r²SCAN run on intermetallic Ca₃Ir₂Zn₃ in Cmcm, orthorhombic finished: states at the Fermi level per eV per atom of its element (Ca 3d) = 0.27, states at the Fermi level per eV per atom of its element (Ir 5d) = 0.33, states at the Fermi level per eV per atom of its element (Zn 3d) = 0.008
r²SCAN run on intermetallic MgPd₃ in P6₃/mmc, hexagonal finished: absorption of a small sphere in water (400 to 700 nm) = 19 μm²/μm³, absorption of a small sphere in water (700 to 1350 nm) = 5.6 μm²/μm³
r²SCAN run on Nb5Ru6Au in Immm finished: colour CIELAB (L*) = 82, colour CIELAB (a*) = -1, colour CIELAB (b*) = 1, colour CIELAB (C*) = 1
r²SCAN run on hafnium osmium silicide (HfOsSi) in P-62m, hexagonal finished: states at the Fermi level per eV per atom of its element (Hf 5d) = 0.43, states at the Fermi level per eV per atom of its element (Os 5d) = 0.47, states at the Fermi level per eV per atom of its element (Si 3p) = 0.17
r2SCAN+rVV10 run on yttrium gold telluride (Y₅AuTe₄) in I4/m, tetragonal finished: colour CIELAB (L*) = 62, colour CIELAB (a*) = 5, colour CIELAB (b*) = 7, colour CIELAB (C*) = 9
r²SCAN run on V₄SiC₃ in P6₃/mmc, hexagonal (remark: metallic, and in good metals electrons carry most of the heat) finished: bulk over shear modulus = 1.64, longitudinal sound speed = 9.12 km/s, transverse sound speed = 5.29 km/s, mean sound speed = 5.87 km/s, Debye temperature = 809 K, minimum lattice thermal conductivity = 2.3 W/(m K)
r2SCAN shifted to the HSE06 gap run on Sr3USc2P6 in C2/m finished: theoretical onset above band gap = 0.10 eV, onset of direct absorption at 10 per μm = 1.76 eV, direct absorption at 589 nm = 29 per μm, efficiency of an ideal solar cell 0.5 μm thick by direct absorption = 29.7 %
r²SCAN run on palladium bismuth selenide (Pd₅Bi₂Se₂) in C2/m, monoclinic finished: interband ε2 (0.5 eV) = 48, interband ε2 (0.75 eV) = 43, interband ε2 (1 eV) = 33, interband ε2 (1.25 eV) = 27, interband ε2 (1.5 eV) = 25, interband ε2 (2 eV) = 19